First-principles data

According to r2SCAN, the carbon–tantalum complex (C_O–Ta_Zr) in monoclinic zirconia (space group P2_1/c) (q = -1, 4-coordinate O site, point group C1) has a bond length C-Ta (at the defect) of 1.978 Å and a net spin moment of 0 μB.